Calculated properties

Formula; Case; Functional; Remark; Ground-state partial charge on Al from Bader analysis [e]; Al Bader charge (core-hole state, incl. hole charge) [e]; Spread of initial-state Al 2p3/2 binding-energy shifts over like sites (maximum minus minimum) [eV]
bare (0001) surface of α-Al2O3; "surface Al atom (bonded to 3 O, and to F of the adsorbate; 0.5 Å above the adsorbate-free surface's top heavy atom; one of 2 alike) beside reacted WF6 (split into F4W (on Al and O) and 2 × F (on Al)), θ = 0.73 nm⁻²"; r2SCAN on r2SCAN+rVV10 geometries; other products may be lower; 2.49; 3.00; 0.27